DFT results

1. Tm3ScNi8Sn4 (P-6m2): r²SCAN D_calc 9.34 g/cm3, energy relative to competing phases 7 meV/atom, total density of states (TDOS) at EF 0.55 per eV per atom